| compound | space group | method | remark | result |
|---|---|---|---|---|
| YMoO$_{3}$ | Pnma | r2SCAN+U and HSE06 | - | strongest IR peak position 527 cm⁻¹; I$_{IR}$ of the strongest band 854 km/mol; total integrated IR intensity 4354 km/mol; highest polar LO phonon frequency 688 cm⁻¹ |
| Ca$_{10}$V$_{6}$O$_{25}$ | P-6 | DFT (r2SCAN) | signs depend on the cell's orientation | electronic EO coefficient r$_{11}$^el 0.47 pm/V; electronic EO coefficient r$_{22}$^el -0.26 pm/V |